{"compound": "CsCuF6", "space_group": "R-3", "method": "HSE", "elastic constant C44 [GPa]": 3.18, "Poisson's ratio (Hill average)": 0.303, "longitudinal speed of sound in a polycrystal [km/s]": 2.138, "transverse speed of sound in a polycrystal [km/s]": 1.137, "elastic Debye temperature [K]": 144.5}
{"compound": "ScBi2Se4", "space_group": "R-3m", "method": "GFN1-xTB (tight binding)", "remark": "doubtful: it relaxed to a cell whose proportions differ from the given one's by over 8%", "elastic constant C44 [GPa]": 10.94, "Poisson's ratio (Hill average)": 0.329}
{"compound": "As1 Ni5 V1", "space_group": "P4/mmm, No. 123", "method": "GGA-PBEsol", "elastic constant C44 [GPa]": 81.55, "Poisson's ratio (Hill average)": 0.354, "longitudinal speed of sound in a polycrystal [km/s]": 5.822, "transverse speed of sound in a polycrystal [km/s]": 2.769, "elastic Debye temperature [K]": 407.1}
{"compound": "Ni1 Ta7", "space_group": "I4/mmm, No. 139", "method": "MACE-MPA-0 (machine-learned potential)", "elastic constant C44 [GPa]": 60.33, "Poisson's ratio (Hill average)": 0.383, "longitudinal speed of sound in a polycrystal [km/s]": 4.173, "transverse speed of sound in a polycrystal [km/s]": 1.815, "elastic Debye temperature [K]": 236.3}
{"compound": "Mn6 N2 Si1 Zn1", "space_group": "P4/mmm, No. 123", "method": "MACE-MPA-0 (machine-learned potential)", "elastic constant C44 [GPa]": 64.99, "Poisson's ratio (Hill average)": 0.275, "longitudinal speed of sound in a polycrystal [km/s]": 5.958, "transverse speed of sound in a polycrystal [km/s]": 3.317, "elastic Debye temperature [K]": 497.9}
{"compound": "Al6 Cu3 Pt1", "space_group": "P3m1, No. 156", "method": "PET-OMat-S (machine-learned potential)", "elastic constant C44 [GPa]": 47.33, "Poisson's ratio (Hill average)": 0.295, "longitudinal speed of sound in a polycrystal [km/s]": 5.483, "transverse speed of sound in a polycrystal [km/s]": 2.954, "elastic Debye temperature [K]": 395.4}
{"compound": "Co3RuNi4", "space_group": "P4/mmm", "method": "MACE-MPA-0 (machine-learned potential)", "elastic constant C44 [GPa]": 149.5, "Poisson's ratio (Hill average)": 0.283, "longitudinal speed of sound in a polycrystal [km/s]": 6.475, "transverse speed of sound in a polycrystal [km/s]": 3.559, "elastic Debye temperature [K]": 524.4}
{"compound": "In1 Ir1 Mg1 Zr1", "space_group": "F-43m, No. 216", "method": "optB86b-vdW", "elastic constant C44 [GPa]": 93.51, "Poisson's ratio (Hill average)": 0.340, "longitudinal speed of sound in a polycrystal [km/s]": 4.541, "transverse speed of sound in a polycrystal [km/s]": 2.236, "elastic Debye temperature [K]": 285.7}
{"compound": "Mo3 Ni2 W3", "space_group": "P4mm, No. 99", "method": "MACE-MPA-0 (machine-learned potential)", "elastic constant C44 [GPa]": 94.22, "Poisson's ratio (Hill average)": 0.389}
{"compound": "CrVF6", "space_group": "R-3", "method": "PET-OMat-S (machine-learned potential)", "elastic constant C44 [GPa]": 60.17, "Poisson's ratio (Hill average)": 0.026, "longitudinal speed of sound in a polycrystal [km/s]": 4.789, "transverse speed of sound in a polycrystal [km/s]": 3.341, "elastic Debye temperature [K]": 456.4}
{"compound": "Fe3Pd5", "space_group": "P4/mmm", "method": "MEAM (force field)", "elastic constant C44 [GPa]": 51.44, "Poisson's ratio (Hill average)": 0.388, "longitudinal speed of sound in a polycrystal [km/s]": 4.575, "transverse speed of sound in a polycrystal [km/s]": 1.960, "elastic Debye temperature [K]": 274.0}
{"compound": "Al3 K2", "space_group": "I4/mmm, No. 139", "method": "PET-OMat-S (machine-learned potential)", "elastic constant C44 [GPa]": 13.63, "Poisson's ratio (Hill average)": 0.234, "longitudinal speed of sound in a polycrystal [km/s]": 5.028, "transverse speed of sound in a polycrystal [km/s]": 2.961, "elastic Debye temperature [K]": 312.2}
{"compound": "Al8 Au1 Ga4 La2 Pt1", "space_group": "I4/mmm, No. 139", "method": "GGA-PBEsol", "elastic constant C44 [GPa]": 68.89, "Poisson's ratio (Hill average)": 0.259, "longitudinal speed of sound in a polycrystal [km/s]": 5.145, "transverse speed of sound in a polycrystal [km/s]": 2.935, "elastic Debye temperature [K]": 364.9}
{"compound": "C2 Ga1 In1 Ti4", "space_group": "R-3m, No. 166", "method": "PET-MAD-S 1.6 (machine-learned potential)", "elastic constant C44 [GPa]": 89.10, "Poisson's ratio (Hill average)": 0.210, "longitudinal speed of sound in a polycrystal [km/s]": 6.709, "transverse speed of sound in a polycrystal [km/s]": 4.063, "elastic Debye temperature [K]": 550.8}
{"compound": "Hf1 O3 Zn1", "space_group": "R3c, No. 161", "method": "PET-OMat-S (machine-learned potential)", "elastic constant C44 [GPa]": 76.16, "Poisson's ratio (Hill average)": 0.288, "longitudinal speed of sound in a polycrystal [km/s]": 5.646, "transverse speed of sound in a polycrystal [km/s]": 3.081, "elastic Debye temperature [K]": 448.5}
{"compound": "AuZn2Ag", "space_group": "P4/mmm", "method": "PET-MAD-S 1.6 (machine-learned potential)", "elastic constant C44 [GPa]": 54.11, "Poisson's ratio (Hill average)": 0.395}